We ran HSE06 on AlAgSeS (No. 24) and found that its computed energy band gap is 2.7 eV.

We ran HSE06 on BiLiOCl$_2$ (No. 129) and found that its computed energy band gap is 3.7 eV.

When V$_2$InNa$_3$O$_8$ (No. 12) is calculated with r²SCAN, the computed energy band gap is 3.7 eV.

When CuNaSe (No. 129) is calculated with HSE06, the computed energy band gap is 1.2 eV.

We ran r²SCAN on ScGa2 (P6/mmm) and found that its computed energy band gap is 0.0 eV.

We ran DD-r2SCANH on TiOCl$_2$ (No. 44) and found that its computed energy band gap is 4.2 eV.

We ran DD-r2SCANH with spin-orbit coupling on orthorhombic AlAgO$_2$ and found that its computed energy band gap is 3.5 eV. As measured, it has a band gap of 2.95 eV (orthorhombic β).

We ran HSE06 on B$_4$CO$_4$ (No. 82) and found that its computed energy band gap is 7.0 eV.